r2SCAN+rVV10 run on Tl₃RuCl₇ (space group #8) finished: electron effective mass along b = 5.8 m_e, effective electron mass in the a direction = 7.3 m_e
r2SCAN run on Sr2Rh5B2 (space group R-3m) finished: ⟨q_Bader⟩(Sr) = 1.31 e, ⟨q_Bader⟩(Rh) = -0.53 e, ⟨q_Bader⟩(B) = 0.02 e